Calculated properties

| Compound | Space group | Case | Theory | Remark | Result |
|---|---|---|---|---|---|
| CuZrP2 | P4/nmm, No. 129 | at p = 1.5 GPa | GGA-PBEsol | - | density of states within about 0.2 eV of the Fermi level 0.328 states/eV per atom |
| TiZnIn2 | P4/mmm | - | GGA-PBEsol | - | density of states within about 0.2 eV of the Fermi level 0.336 states/eV per atom; mean Fermi velocity 5.843 10⁵ m/s; shear modulus (Hill average) 55.87 GPa; Young's modulus (Hill average) 140.4 GPa; elastic constant C11 170.6 GPa; elastic constant C12 57.81 GPa |
| W | Im-3m | -1.5% uniaxial strain along [110] | HSEsol | - | density of states within about 0.2 eV of the Fermi level 0.291 states/eV per atom; mean Fermi velocity 10.16 10⁵ m/s |
| HfTi2C2 | P3m1, No. 156 | at p = 5 GPa | WC | - | density of states within about 0.2 eV of the Fermi level 0.386 states/eV per atom |
| hexagonal WC | P-6m2 | +1.5% biaxial strain in the (11-20) plane | LDA (VWN) | - | density of states within about 0.2 eV of the Fermi level 0.149 states/eV per atom |
| TiAuAg | I4mm, No. 107 | in the unit cell of ScAuAg | TM | - | density of states within about 0.2 eV of the Fermi level 0.545 states/eV per atom; mean Fermi velocity 2.888 10⁵ m/s; spin polarisation near the Fermi level 39.69 %; largest spin moment on one atom 0.447 μB |
| Ti2CoNiSi2 | R3m | - | HSE | doubtful: the average over energy may be far from the value at the Fermi level itself, and can even change the other way | density of states within about 0.2 eV of the Fermi level 0.504 states/eV per atom |
| W2Ru5Ni | Amm2, No. 38 | - | r²SCAN | doubtful: the average over energy may be far from the value at the Fermi level itself, and can even change the other way | density of states within about 0.2 eV of the Fermi level 0.631 states/eV per atom |